Simulation summary

Within r²SCAN with spin–orbit coupling + Boltzmann transport with a constant mean free path, CaIr2Ge2 [I4/mmm] (r2SCAN structure) (remark: the same calculation in r2SCAN missed its lab check) is found to have an apparent carrier concentration from the magnitude of the mean Hall coefficient at 295 K of 10.7 ×10²² cm⁻³ and a ratio of Hall mobility to mean free path (in nm) at 295 K of 0.298 cm²/(V s).
Within PBEsol + Boltzmann transport with a constant mean free path, HfPtAl [P-62c] (r2SCAN structure) (remark: the same calculation in r2SCAN missed its lab check; so anisotropic that a polycrystal's value can lie far from the mean) is found to have an apparent carrier concentration from the magnitude of the mean Hall coefficient at 295 K of 0.702 ×10²² cm⁻³ and a ratio of Hall mobility to mean free path (in nm) at 295 K of 3.19 cm²/(V s).
Within HSE06 + Boltzmann transport with a constant mean free path, gamma′-Cu3Al (r2SCAN structure, axes a < c < b) (remark: the same calculation in r2SCAN missed its lab check) is found to have an apparent carrier concentration from the magnitude of the mean Hall coefficient at 295 K of 14.0 ×10²² cm⁻³ and a ratio of Hall mobility to mean free path (in nm) at 295 K of 0.584 cm²/(V s).
ScCu2Si2 [I4/mmm] (r2SCAN structure) was studied in PBEsol + Boltzmann transport with a constant mean free path (remark: the same calculation in r2SCAN missed its lab check), where its apparent carrier concentration from the magnitude of the mean Hall coefficient at 295 K equals 3.81 ×10²² cm⁻³ and its ratio of Hall mobility to mean free path (in nm) at 295 K equals 0.902 cm²/(V s).
YPdPb [P-62m] (r2SCAN structure) was studied in r²SCAN with spin–orbit coupling + Boltzmann transport with a constant mean free path (remark: the same calculation in r2SCAN missed its lab check; so anisotropic that a polycrystal's value can lie far from the mean), where its apparent carrier concentration from the magnitude of the mean Hall coefficient at 295 K equals 1.11 ×10²² cm⁻³ and its ratio of Hall mobility to mean free path (in nm) at 295 K equals 2.02 cm²/(V s).
CaNiIn2 [Cmcm] (r2SCAN structure, axes a < c < b) was studied in LAK + Boltzmann transport with a constant mean free path (remark: the same calculation in r2SCAN missed its lab check), where its apparent carrier concentration from the magnitude of the mean Hall coefficient at 295 K equals 10.9 ×10²² cm⁻³ and its ratio of Hall mobility to mean free path (in nm) at 295 K equals 0.393 cm²/(V s).
Li2Ta3N5 [C2/m] (r2SCAN structure, axes b < c < a) was studied in LAK + Boltzmann transport with a constant mean free path (remark: the same calculation in r2SCAN missed its lab check; so anisotropic that a polycrystal's value can lie far from the mean), where its apparent carrier concentration from the magnitude of the mean Hall coefficient at 295 K equals 1.27 ×10²² cm⁻³ and its ratio of Hall mobility to mean free path (in nm) at 295 K equals 2.17 cm²/(V s).
Within r²SCAN + Boltzmann transport with a constant mean free path, C14 Laves phase KAu2 [P63/mmc] (r2SCAN structure) (remark: this method missed its lab check) is found to have an apparent carrier concentration from the magnitude of the mean Hall coefficient at 295 K of 2.86 ×10²² cm⁻³ and a ratio of Hall mobility to mean free path (in nm) at 295 K of 1.07 cm²/(V s).
Within PBEsol + Boltzmann transport with a constant mean free path, YNi2Ge2 [I4/mmm] (r2SCAN structure) (remark: the same calculation in r2SCAN missed its lab check) is found to have an apparent carrier concentration from the magnitude of the mean Hall coefficient at 295 K of 18.7 ×10²² cm⁻³ and a ratio of Hall mobility to mean free path (in nm) at 295 K of 0.301 cm²/(V s).
Within r²SCAN with spin–orbit coupling + Boltzmann transport with a constant mean free path, B2 YCu (r2SCAN structure) (remark: the same calculation in r2SCAN missed its lab check) is found to have an apparent carrier concentration from the magnitude of the mean Hall coefficient at 295 K of 5.30 ×10²² cm⁻³ and a ratio of Hall mobility to mean free path (in nm) at 295 K of 1.04 cm²/(V s).
Within PBEsol + Boltzmann transport with a constant mean free path, RhZn13 [C2/m] (r2SCAN structure, axes c < b < a) (remark: the same calculation in r2SCAN missed its lab check) is found to have an apparent carrier concentration from the magnitude of the mean Hall coefficient at 295 K of 5.49 ×10²² cm⁻³ and a ratio of Hall mobility to mean free path (in nm) at 295 K of 0.753 cm²/(V s).
PuNi3-type YIr3 (r2SCAN structure) was studied in r²SCAN with spin–orbit coupling + Boltzmann transport with a constant mean free path (remark: the same calculation in r2SCAN missed its lab check), where its apparent carrier concentration from the magnitude of the mean Hall coefficient at 295 K equals 3.49 ×10²² cm⁻³ and its ratio of Hall mobility to mean free path (in nm) at 295 K equals 0.841 cm²/(V s).
Within PBEsol + Boltzmann transport with a constant mean free path, mitrofanovite Pt3Te4 (r2SCAN structure) (remark: the same calculation in r2SCAN missed its lab check; without dispersion, so weakly bound layers or chains may lie too far apart; so anisotropic that a polycrystal's value can lie far from the mean) is found to have an apparent carrier concentration from the magnitude of the mean Hall coefficient at 295 K of 1.85 ×10²² cm⁻³ and a ratio of Hall mobility to mean free path (in nm) at 295 K of 1.62 cm²/(V s).
ZrOsGe [P-62m] (r2SCAN structure) was studied in r²SCAN + Boltzmann transport with a constant mean free path (remark: this method missed its lab check; so anisotropic that a polycrystal's value can lie far from the mean), where its apparent carrier concentration from the magnitude of the mean Hall coefficient at 295 K equals 1.08 ×10²² cm⁻³ and its ratio of Hall mobility to mean free path (in nm) at 295 K equals 3.67 cm²/(V s).
Hf2Rh [Fd-3m] (r2SCAN structure) was studied in r²SCAN with spin–orbit coupling + Boltzmann transport with a constant mean free path (remark: the same calculation in r2SCAN missed its lab check; the mean Hall coefficient's sign depends on the scattering that is assumed; may not be converged), where its apparent carrier concentration from the magnitude of the mean Hall coefficient at 295 K equals 4.72 ×10²² cm⁻³ and its ratio of Hall mobility to mean free path (in nm) at 295 K equals 0.549 cm²/(V s).
RuAl2 [I4/mmm] (r2SCAN structure) was studied in r²SCAN + Boltzmann transport with a constant mean free path (remark: this method missed its lab check; its Fermi surface is small, so slight doping could change this greatly; it has a gap, or nearly one, in some functional, so may be no metal), where its apparent carrier concentration from the magnitude of the mean Hall coefficient at 295 K equals 0.0260 ×10²² cm⁻³ and its ratio of Hall mobility to mean free path (in nm) at 295 K equals 6.03 cm²/(V s).